DFT results

Crystal	Symmetry	System	Theory	Remark	Result
MgBeSe2	I-42d	-	r2SCAN	-	volume 21.3 Å³/atom
RaMnO₃	P6₃/mmc	temperature: 300	r2SCAN	-	share of the heat-carrying phonons' scattering that is by four-phonon collisions at 300 K by the Boltzmann equation in r2SCAN 14.4 %; free path beyond which half of the heat is carried at 300 K by the Boltzmann equation in r2SCAN 42.2 nm
Cs₂Hg₂ZnSiSe₆	C2/c	-	r2SCAN	-	formation energy -0.80 eV/atom
CrHf₂Ge₂TaN₈	P222₁	-	r2SCAN	-	net magnetic moment 0.00 μB/atom
CuBe₂AlTe₄	I4̄	-	r2SCAN+rVV10	-	density 5.20 g/cm³; energy above competing phases 10 meV/atom; cohesive energy 3.61 eV/atom
LiYMg₈	P3m1	-	r2SCAN	-	formation energy 0.03 eV/atom
Al₄Sb₃Te	I4̄2m	-	r2SCAN	-	formation energy -0.17 eV/atom
MgGa₂Se₂Br₂	R3̄m	-	r2SCAN+rVV10	-	volume 25.5 Å³/atom
Na₆LiSc₁₄As₇S₁₄	R3̄	start: r²SCAN, carriers: electrons	G0W0@r2SCAN, with spin-orbit coupling where it matters, averaged at 300 K, over all directions	-	mean electron mass by G0W0 0.52 mₑ
Pd₂Be(0001) surface	R3̄m	-	r2SCAN	-	surface energy 0.97 J/m2
indium antimonate	Cmmm	-	HSE06	-	computed least direct gap 2.56 eV; computed band gap with spin-orbit coupling 2.56 eV
Rb₂Zn₃Te₄	Ibam	-	Meep, on r2SCAN with the gap of HSE06	-	wire-grid extinction ratio at 248 nm 51.9 dB; wire-grid transmittance at 248 nm 41 %
Sc₂VB₅	Cmcm	-	r2SCAN	-	formation energy -0.83 eV/atom
niobium(III) iodide	Pmmn	-	r2SCAN+rVV10	-	formation energy -0.61 eV/atom
Cu₁₂Si₃S₈	Fm3̄m	element: Si	an NMR calculation (GIPAW in PBEsol)	-	largest span of ²⁹Si's shielding 0 ppm
barium metavanadate	Ccce	-	r2SCAN+rVV10	-	density 4.25 g/cm³; energy above competing phases 54 meV/atom; cohesive energy 6.06 eV/atom
CaF2-type PtGa₂(3 3 1) surface	-	-	r2SCAN	-	work function 4.58 eV
SiP₄Se₂(1 0 1) surface	P1̄	-	r2SCAN+rVV10	-	surface energy 0.57 J/m2
Mg4ZrN4	P-1	-	r2SCAN	-	lattice thermal conductivity in its best direction at 300 K by the Boltzmann equation in r2SCAN 7.83 W/(m K)
Rb₂Y₂Al₂OS₆	P3̄1m	-	r2SCAN with the gap of HSE06, with independent particles	-	film's extinction coefficient k at 193 nm 0.98; film's refractive index n at 193 nm 2.42
KAgMo₆S₆	P6̄	-	r2SCAN	-	energy above competing phases 63 meV/atom; states at Fermi level 0.01 per eV per atom
InSbSe	Pnma	-	r2SCAN+rVV10	-	density 5.92 g/cm³; energy above competing phases -20 meV/atom; cohesive energy 3.17 eV/atom
KNaMo2O4	R-3m	-	r2SCAN+U	-	largest atomic moment 1.77 μB; magnetisation 0.00 T; lead of parallel spins over the best other order -86 meV per magnetic atom
GdYC₄	Cmmm	-	Meep, on r2SCAN	-	wire-grid extinction ratio at 193 nm 21.6 dB; wire-grid transmittance at 193 nm 36 %
K₂TlBi	Fm3̄m	-	r2SCAN+rVV10	without spin-orbit coupling	computed band gap 0.71 eV
IrBO₃	R3̄c	temperature: 300	HSE06	-	lattice thermal conductivity along c at 300 K by the Boltzmann equation in HSE06 77.71 W/(m K)
Li₆TaTe₃SeI₃	R3	-	r2SCAN	-	bulk modulus 19 GPa
Sc₂SbTe	R3̄m	spin-orbit: if heavy	the bands' velocities (r2SCAN, with PBEsol's spin-orbit correction)	-	plasma energy in r2SCAN 4.05 eV
palladium(IV) oxide	Pnnm	wavelength: 248	HSE06	-	refractive index at 248 nm on HSE06's bands 3.01; birefringence at 248 nm on HSE06's bands 1.091
TiMoC₂(1 0 1) surface	C2/m	-	r2SCAN	-	surface energy 1.52 J/m2
Ni₂Ge₃O₈	R3̄m	temperature: 300, mass of: Ni, mass: 24.3	Boltzmann equation in r2SCAN+U, with Ni's mass set to 24.3	without scattering by spins	mean lattice thermal conductivity at 300 K by the Boltzmann equation in r2SCAN+U, with one element's mass changed 16.10 W/(m K); lattice thermal conductivity in its best direction at 300 K by the Boltzmann equation in r2SCAN+U, with one element's mass changed 20.07 W/(m K); lattice thermal conductivity in its worst direction at 300 K by the Boltzmann equation in r2SCAN+U, with one element's mass changed 8.15 W/(m K); ratio of the best direction's lattice thermal conductivity to the worst's at 300 K by the Boltzmann equation in r2SCAN+U, with one element's mass changed 2.46; mean lattice thermal conductivity with one isotope of each element at 300 K by the Boltzmann equation in r2SCAN+U, with one element's mass changed 16.55 W/(m K); lattice thermal conductivity along a at 300 K by the Boltzmann equation in r2SCAN+U, with one element's mass changed 20.07 W/(m K)
Ti₂NbC₃	P3̄m1	-	linear response in r2SCAN	-	electron-phonon coupling λ 0.50